Relaxed structures from a DFT study of an ordered monolayer of the phosphonic acid C4H11O3P (R-PO(OH)2 → RPO3H* + ½ H2, R = butyl) on bare RuAl(110)

They can include metastable forms, forms that only their symmetry keeps from distorting, and reference structures, such as a clean host or a free molecule. Many lattices were held, and may come from another functional. Learned potentials proposed many of the starting structures, and made any amorphous part.

A slab (8 Al, 4 C, 10 H, 3 O, 1 P and 8 Ru atoms), relaxed in rev-vdW-DF2 with the first 8 atoms held:
34
Lattice="5.9535 0 0 0 4.2098 0 0 0 36" pbc="T T F"
Al 1.488 0 1
Al 4.465 0 1
Ru 0 2.105 1
Ru 2.977 2.105 1
Ru 0 0 3.105
Ru 2.977 0 3.105
Al 1.488 2.105 3.105
Al 4.465 2.105 3.105
Al 1.509 0.002 5.208
Al 4.453 0.003 5.182
Ru 0.019 2.103 5.221
Ru 2.956 2.109 5.226
Ru 5.947 0.012 7.228
Ru 3 0.018 7.349
Al 4.455 2.107 7.276
Al 1.471 2.103 7.483
O 1.143 2.394 9.321
O 2.955 4.19 9.567
P 2.108 3.117 10.291
H 3.142 1.204 10.388
H 0.578 0.475 11.049
O 3.075 2.069 10.964
C 1.145 3.901 11.585
H 5.524 2.41 11.667
H 1.846 0.212 12.26
C 0.184 3 12.368
H 4.633 0.31 12.611
H 0.76 2.289 12.985
C 5.211 3.834 13.257
H 3.614 2.367 13.483
H 5.824 0.27 13.912
C 4.251 3.008 14.112
H 3.594 3.664 14.707
H 4.796 2.359 14.816

A slab (8 Al, 4 C, 10 H, 3 O, 1 P and 8 Ru atoms), relaxed in rev-vdW-DF2 with the first 8 atoms held:
34
Lattice="-2.9768 4.2098 0 -2.9768 -4.2098 0 0 0 36" pbc="T T F"
Ru -2.977 -2.105 1
Al -4.465 0 1
Al -1.488 0 1
Ru -2.977 2.105 1
Al -1.488 -2.105 3.105
Ru -2.977 0 3.105
Ru 0 0 3.105
Al -1.488 2.105 3.105
Ru -2.949 -2.09 5.215
Al -4.502 -0.014 5.2
Al -1.46 0.007 5.211
Ru -3.001 2.087 5.233
Al -4.452 -2.105 7.235
Ru -3.01 -0.04 7.239
Ru -2.992 -4.177 7.377
Al -1.489 -2.095 7.454
O -3.684 1.572 9.142
O -0.172 -0.168 9.656
H -1.224 1.286 10.129
P -3.087 2.594 10.147
O -1.58 2.16 10.47
H -2.087 -1.607 11.422
H -4.017 0.276 11.632
C -4.003 2.44 11.69
H -0.724 -0.943 12.357
C -3.81 1.077 12.364
H -2.751 0.963 12.662
H -2.786 -3.226 13.281
H -4.611 -1.283 13.595
C -4.704 0.897 13.591
C -4.464 -0.44 14.29
H -4.528 1.728 14.3
H -3.429 -0.506 14.666
H -5.141 -0.581 15.147

A slab (8 Al, 4 C, 10 H, 3 O, 1 P and 8 Ru atoms), relaxed in rev-vdW-DF2 with the first 8 atoms held:
34
Lattice="-2.9768 4.2098 0 -2.9768 -4.2098 0 0 0 36" pbc="T T F"
Ru -2.977 -2.105 1
Al -4.465 0 1
Al -1.488 0 1
Ru -2.977 2.105 1
Al -1.488 -2.105 3.105
Ru -2.977 0 3.105
Ru 0 0 3.105
Al -1.488 2.105 3.105
Ru -2.978 -2.091 5.214
Al -4.484 0.001 5.233
Al -1.469 0 5.236
Ru -2.974 2.093 5.202
Al -4.488 -2.066 7.281
Al -4.441 2.073 7.258
Ru -2.95 -0.013 7.36
Ru -0.031 0.016 7.418
O -2.838 -0.093 9.468
O -0.238 0.233 9.574
H -2.011 -2.506 10.199
P -1.529 -0.3 10.235
O -1.347 -1.861 10.563
H -1.718 1.603 11.593
C -1.667 0.524 11.829
H -3.789 0.159 12.017
H -0.726 0.351 12.383
C -2.888 0.101 12.653
H -2.78 -0.954 12.965
H -3.168 2.041 13.551
C -3.076 0.991 13.884
H -5.223 0.692 14.118
H -2.167 0.944 14.513
C -4.299 0.603 14.714
H -4.229 -0.44 15.065
H -4.41 1.25 15.599

A slab (8 Al, 4 C, 10 H, 3 O, 1 P and 8 Ru atoms), relaxed in rev-vdW-DF2 with the first 8 atoms held:
34
Lattice="5.9535 0 0 0 4.2098 0 0 0 36" pbc="T T F"
Al 1.488 0 1
Al 4.465 0 1
Ru 0 2.105 1
Ru 2.977 2.105 1
Ru 0 0 3.105
Ru 2.977 0 3.105
Al 1.488 2.105 3.105
Al 4.465 2.105 3.105
Ru 0.009 2.102 5.237
Ru 2.97 2.095 5.193
Al 1.512 4.201 5.218
Al 4.453 4.199 5.214
Ru 0.015 0.014 7.276
Al 1.525 2.134 7.308
Al 4.42 2.126 7.253
Ru 2.981 4.196 7.404
O 0.808 1.671 9.017
O 2.598 4.158 9.648
P 1.6 0.995 10.185
H 2.59 2.94 10.444
H 5.916 3.605 10.786
O 2.384 2.078 11.007
H 5.457 1.04 11.226
C 0.337 0.314 11.275
C 0.735 0.059 12.733
H 1.579 3.56 12.778
H 5.143 2.789 13.051
H 1.086 1.001 13.188
H 4.667 0.22 13.49
C 5.509 3.713 13.536
C 5.871 3.428 14.993
H 0.751 2.709 15.058
H 0.233 0.138 15.511
H 5.019 3.005 15.546

A slab (20 Al, 8 C, 20 H, 6 O, 2 P and 20 Ru atoms), relaxed in rev-vdW-DF2 with the first 20 atoms held:
76
Lattice="-8.9303 8.4196 0 -2.9768 -4.2098 0 0 0 36" pbc="T T F"
Ru -2.977 -2.105 1
Al -4.465 0 1
Al -1.488 0 1
Ru -8.93 2.105 1
Ru -5.954 2.105 1
Ru -2.977 2.105 1
Al -10.419 4.21 1
Al -7.442 4.21 1
Al -4.465 4.21 1
Ru -8.93 6.315 1
Al -4.465 -2.105 3.105
Al -1.488 -2.105 3.105
Ru -5.954 0 3.105
Ru -2.977 0 3.105
Ru 0 0 3.105
Al -7.442 2.105 3.105
Al -4.465 2.105 3.105
Ru -8.93 4.21 3.105
Ru -5.954 4.21 3.105
Al -7.442 6.315 3.105
Al -10.409 4.232 5.128
Ru -2.963 -2.097 5.217
Al -7.432 0.001 5.214
Al -1.521 0.013 5.192
Ru -8.943 2.116 5.241
Ru -5.966 2.093 5.204
Ru -2.984 2.111 5.204
Al -7.424 4.213 5.172
Al -4.474 0.001 5.252
Ru -8.917 6.334 5.295
Ru -8.954 4.128 7.194
Ru -11.856 4.204 7.18
Al -4.448 -2.106 7.271
Al -4.487 2.121 7.278
Ru -5.97 4.199 7.275
Al -1.532 -2.085 7.437
Ru -5.944 -0.02 7.44
Ru -2.965 0.039 7.374
Al -7.419 2.067 7.354
Al -7.442 6.242 7.564
O -10.268 5.873 9.251
O -7.845 6.655 9.37
O -5.611 -0.221 9.641
O -3.011 0.061 9.597
H -3.769 2.601 10.109
P -9.167 6.477 10.149
H -1.616 -0.253 10.29
P -4.357 0.408 10.264
O -4.549 1.999 10.29
H -9.07 3.618 10.32
H -7.391 4.106 10.585
O -0.741 -0.562 10.727
H -8.646 1.258 10.964
C -8.374 4.011 11.081
H -6.934 1.636 11.19
C -8.866 5.389 11.541
H -4.787 -2.198 11.622
H -3.059 -1.883 11.702
C -7.907 1.61 11.702
C -4.288 -0.114 11.991
H -9.824 5.3 12.085
C -4.023 -1.616 12.169
C -8.275 2.999 12.223
H -8.145 5.884 12.216
H -5.248 0.178 12.452
H -3.5 0.481 12.486
H -7.856 0.864 12.512
H -9.243 2.962 12.76
H -7.527 3.342 12.963
H -1.344 0.04 13.327
H -2.627 -3.699 13.499
C -4.02 -2.025 13.645
C -3.644 -3.49 13.869
H -5.018 -1.823 14.077
H -3.314 -1.377 14.197
H -0.698 0.458 14.938

A slab (20 Al, 8 C, 20 H, 6 O, 2 P and 20 Ru atoms), relaxed in rev-vdW-DF2 with the first 20 atoms held:
76
Lattice="2.9768 8.4196 0 -5.9535 4.2098 0 0 0 36" pbc="T T F"
Ru -2.977 2.105 1
Ru 0 2.105 1
Al -4.465 4.21 1
Al -1.488 4.21 1
Al 1.488 4.21 1
Ru -2.977 6.315 1
Ru 0 6.315 1
Al -1.488 8.42 1
Al 1.488 8.42 1
Ru -2.977 10.524 1
Ru 0 0 3.105
Al -1.488 2.105 3.105
Ru -2.977 4.21 3.105
Ru 0 4.21 3.105
Al -4.465 6.315 3.105
Al -1.488 6.315 3.105
Al 1.488 6.315 3.105
Ru -2.977 8.42 3.105
Ru 0 8.42 3.105
Al -1.488 10.524 3.105
Al -4.487 4.195 5.136
Ru 0.002 2.105 5.235
Al -1.453 4.217 5.182
Al 1.456 4.213 5.222
Ru -3.001 6.299 5.227
Ru 0 6.318 5.196
Al -1.477 8.414 5.217
Al 1.486 8.417 5.175
Ru -2.959 10.5 5.217
Ru -2.975 2.118 5.291
Ru -5.901 4.205 7.216
Ru -3.015 4.239 7.196
Al 1.499 6.31 7.284
Al -1.476 6.376 7.287
Ru 0.077 8.374 7.305
Ru -3.016 8.45 7.275
Al -1.439 2.12 7.408
Ru -0.069 4.285 7.395
Al -4.49 6.346 7.415
Al -1.522 10.468 7.491
O -3.742 7.01 9.114
O -1.945 1.466 9.159
O -1.368 10.717 9.413
O 0.009 3.999 9.65
H -3.184 9.561 9.843
P -2.97 2.161 10.098
H -1.453 3.772 10.197
P -4.543 7.845 10.157
O -2.408 3.576 10.52
H -1.198 7.971 10.599
O -3.686 9.122 10.582
H -4.805 4.994 10.662
H 0.494 7.671 11
H -0.366 1.418 11.304
C -0.434 8.133 11.382
C -5.246 5.52 11.528
C -0.209 9.633 11.606
H -1.618 5.641 11.708
C -4.61 6.906 11.686
H -2.867 11.29 11.839
H -3.566 6.809 12.025
H -1.078 10.08 12.118
H 0.052 5.528 12.292
H 0.669 9.809 12.252
H 0.809 3.298 12.442
C -0.946 5.93 12.53
C -0.873 7.447 12.677
C -5.05 4.672 12.789
C -2.949 11.839 12.791
H -3.982 4.397 12.861
H 1.945 7.893 12.918
H -1.853 7.858 12.982
H -1.305 5.444 13.451
H -0.173 7.71 13.492
H -2.682 11.152 13.61
H -5.274 5.281 13.685

A slab (20 Al, 8 C, 20 H, 6 O, 2 P and 20 Ru atoms), relaxed in rev-vdW-DF2 with the first 20 atoms held:
76
Lattice="2.9768 8.4196 0 -5.9535 4.2098 0 0 0 36" pbc="T T F"
Ru -2.977 2.105 1
Ru 0 2.105 1
Al -4.465 4.21 1
Al -1.488 4.21 1
Al 1.488 4.21 1
Ru -2.977 6.315 1
Ru 0 6.315 1
Al -1.488 8.42 1
Al 1.488 8.42 1
Ru -2.977 10.524 1
Ru 0 0 3.105
Al -1.488 2.105 3.105
Ru -2.977 4.21 3.105
Ru 0 4.21 3.105
Al -4.465 6.315 3.105
Al -1.488 6.315 3.105
Al 1.488 6.315 3.105
Ru -2.977 8.42 3.105
Ru 0 8.42 3.105
Al -1.488 10.524 3.105
Ru -2.997 2.128 5.201
Ru 0.001 2.121 5.205
Al -4.48 4.227 5.232
Al -1.477 4.213 5.245
Ru -2.977 6.302 5.205
Ru 0.026 6.304 5.2
Al -4.463 8.408 5.245
Al -1.497 8.418 5.17
Al 1.495 8.436 5.162
Ru -2.978 10.526 5.28
Al -1.531 2.132 7.247
Al -1.44 6.268 7.23
Ru 0 8.406 7.202
Al -4.481 6.304 7.31
Ru -2.89 8.328 7.313
Ru 2.866 8.473 7.297
Ru -2.987 4.235 7.374
Ru -0.009 4.174 7.45
Al 1.467 6.218 7.39
Al -1.458 10.548 7.387
O 2.001 7.159 9.029
O -1.902 9.918 9.182
O -2.875 4.185 9.546
O -0.28 3.97 9.617
H -1.579 6.606 9.926
P -2.862 10.819 10.009
H -4.179 3.877 10.201
P -1.55 4.434 10.312
O -5.048 3.569 10.691
O -1.45 5.998 10.695
H -3.73 7.886 10.729
H -2.381 1.813 10.884
H 1.177 5.846 11.165
C -3.694 9.959 11.353
H -2.228 8.359 11.559
C -3.323 8.488 11.563
H -0.817 1.698 11.699
C -1.837 2.112 11.8
C -1.773 3.644 11.909
H 0.071 7.988 12.084
H -2.729 4.034 12.299
H -4.221 5.93 12.308
H -3.462 10.541 12.26
H -0.984 3.97 12.605
H 0.989 4.062 12.944
C -3.895 8 12.897
C 0.464 8.406 13.027
C 0.429 9.931 13.016
H -0.618 10.29 13.021
H -2.673 6.219 13.14
C -3.737 6.499 13.12
H 1.498 8.048 13.145
H -3.407 8.556 13.72
H -2.085 1.901 13.942
H -0.133 7.989 13.854
H -4.192 6.185 14.073
